{"formula": "O_i point defect near the interface of a-HfO₂ on a-Al₂O₃", "case": "5.8 Å into the amorphous HfO2 from interface 1, bonded to 3 Hf + 1 O at charge +2, bonded to 4 Hf at charge -2", "xc": "DFT-HSE06", "remark": "one site in one model; a metastable level; the glass itself may hold the carrier; this method missed its lab check; includes rebonding", "vertical defect level above the valence band edge of amorphous HfO₂, charge state +1 to 0 [eV]": 3.21, "Franck-Condon relaxation energy in charge state 0 after the vertical transition from +1 [eV]": 2.31, "mass-weighted distortion ΔQ (+1/0) [amu^½ Å]": 20.7}